Task: estimate the ωB97M-V//ωB97X-D3(BJ) result for the gas-phase dipolar dissociation e⁻ + ZnCl₂(C₂H₄) → ZnCl₂⁻ + C₂H₄⁺ + e⁻ (remark: not checked against measurements).
Answer: thermodynamic threshold (T = 0 K) 9.47 eV

Q: What does B2GP-PLYP-D3(BJ)//ωB97X-D3(BJ) give for gaseous Si(nPr)F2 (name: difluoro(propyl)silicon) (remark: not checked against measurements)?
A: The vertical ionisation energy (VIE) is 8.55 eV, the adiabatic ionization energy (AIE) is 7.18 eV, the vertical electron affinity EA_v is 0.82 eV and the anion vertical electron detachment energy (VEDE) is 2.13 eV.

Q: What does HSE06 (relaxed in HSE06) give for Cl on O's site in amorphous In-Ga-Zn oxide (In:Ga:Zn = 1:1:4) (at an O site originally bonded to Zn at 1.94 Å, Zn at 1.99 Å, Zn at 2.01 Å, Zn at 2.02 Å, Fermi level at the conduction band minimum, against ½Cl2 and ½O2) (remark: a learned potential made the glass; not checked against measurements; one site in one model; may include the glass's own relaxation)?
A: The formation energy at charge +1 is 0.83 eV and the formation energy at charge -1 is 2.49 eV.

Task: estimate the harmonic transition-state theory on rev-vdW-DF2 result for N(CH₃)₂ group transfer from adsorbed Al(N(CH₃)₂)(CH₃O) to the Al-terminated Al₃Ta(110) surface leaving adsorbed Al(CH₃O) (remark: this method missed its lab check on barriers).
Answer: base-10 logarithm of the forward reaction rate constant in s⁻¹ at 200 °C 2.9, base-10 logarithm of the forward reaction rate constant in s⁻¹ at 300 °C 4.8, base-10 logarithm of the forward reaction rate constant in s⁻¹ at 400 °C 6.1 and common logarithm of the rate constant of the back reaction in s⁻¹ per site, at 300 °C and unit coverages 8.9

Q: What does transition-state theory on rev-vdW-DF2//r²SCAN+rVV10 give for the reaction C6H15OSi* + H* → C6H16OSi at a full inhibitor layer of butyl(dimethylamino)dimethylsilane (bound by SiMe2(nBu)(NMe2) + H* → SiC6H15* + C2H7N; 2.5 per nm²) on a-HfO₂ with an OH site density of 6.7 sites/nm² (surface cell area 1.19 nm²) (remark: r2SCAN+rVV10 missed its lab check on layers' densities and losses; crowded by its periodic images; one patch of a glass that a learned potential made; other bonds change too; the loss may only thin the layer)?
A: The log₁₀ of the net reaction rate per surface site (s⁻¹) at 150 °C, side reactions ignored is 5.1, the log₁₀ of the net reaction rate per surface site (s⁻¹) at 250 °C, side reactions ignored is 8.1, the log₁₀ of the net reaction rate per surface site (s⁻¹) at 350 °C, side reactions ignored is 10.1 and the log₁₀ of the net reaction rate per surface site (s⁻¹) at 450 °C, side reactions ignored is 11.0.

Q: What does DFT (r2SCAN) give for a Zn atom (bonded to 4 O at 1.94 to 2.01 Å) in a-GaZnO (Ga:Zn = 2:1) (quenched structure 2, no defects) (remark: such values missed their lab check; a learned potential made the glass)?
A: The QCC C_Q for Zn-67 is 18.3 MHz and the quadrupole asymmetry parameter η is 0.46.

Q: What does RPBE on rescaled r²SCAN geometries give for hydrogen in an interstitial position in ZrN (Fm3̄m, cubic) (energetically preferred site, H with 4 Zr and 4 N neighbors, referenced to H₂ gas) (remark: not checked against measurements)?
A: The solution energy without ZPE correction is 1.53 eV and the energy of dissolution (r2SCAN ZPVE included) is 1.65 eV.

Task: estimate the CCSD(T)//ωB97X-D3(BJ) result for the gas-phase dissociative ionization e⁻ + CH2FCH2F → CH2FCH2 + F⁺ + 2 e⁻ (parent molecule: 1,2-difluoroethane).
Answer: thermodynamic threshold (T = 0 K) 22.08 eV

Task: estimate the ωB97M-V without VV10//ωB97X-D3(BJ) result for gaseous GeCl2 (name: germanium dichloride) (remark: not checked against measurements).
Answer: mean static electronic polarizability ⟨α⟩ 9.00 Å3

Q: What does r²SCAN + transition-state theory with a kT/h prefactor give for missing O atom near the interface of amorphous HfO₂ with amorphous InGaZn₄O₇ (0.9 Å into the amorphous InGaZn4O7 from interface 2, total charge 0, reaction: the O vacancy + H2 → 2 H on its cations) (remark: one path at one site in one model; more than one step, with one saddle converged; not checked against measurements)?
A: The decadic logarithm of the forward rate constant in 1/s, corrected for zero-point energy, at 125 °C is 9.8, the decadic logarithm of the forward rate constant in 1/s, corrected for zero-point energy, at 400 °C is 11.3, the log10 of the backward rate constant in s⁻¹, including ZPE correction, at 125 °C is 4.6 and the log10 of the backward rate constant in s⁻¹, including ZPE correction, at 400 °C is 8.2.

Q: What does PBEsol on HSE06 geometries give for the germanium–boron complex (Ge_Si–B_Si) in α-quartz SiO₂ (P3₂21, trigonal) (charge +1, spin 1, about C1 symmetry, nucleus: O with 1 B at 1.46 Å and 1 Si at 1.69 Å, with the most spin) (remark: HSE06, which gave the structure, may spread the hole too far)?
A: The isotropic ¹⁷O hyperfine constant A_iso is -8.19 MHz, the axial component of the ¹⁷O hyperfine tensor, (A∥ − A_iso)/2 is -31.7 MHz, the ¹⁷O quadrupolar coupling constant CQ is 7.50 MHz and the N↑ − N↓ in the atom's Voronoi cell is 0.413 electrons.

Q: What does DFT (r2SCAN) give for an In atom (with a share of the trapped electrons; neighbours O at 2.09, 2.12 and 2.34 Å; nearest metal Zn at 2.95 Å; 3.65 Å from the defect) at interstitial H (charge -1; as a hydroxyl; nearest metals Zn at 2.7 Å, In at 2.7 Å, In at 2.8 Å, Zn at 2.8 Å and In at 3.0 Å) in a-InZnO (In:Zn = 1:1) (remark: not checked against measurements; a learned potential made the glass; it may ionize in a larger cell; metals trap two of the electrons, and in HSE06 such forms are almost never as stable as charge +1; includes a lasting rearrangement of the glass; without the cell's charged background, about 0.2 eV higher per unit of positive charge; with the core hole its sign may differ)?
A: The ΔEB(In 1s, initial state) with respect to the pristine-film In average is 0.61 eV and the initial-state contribution to the In 1s binding energy shift, referenced to the same atom with no defect present is 0.55 eV.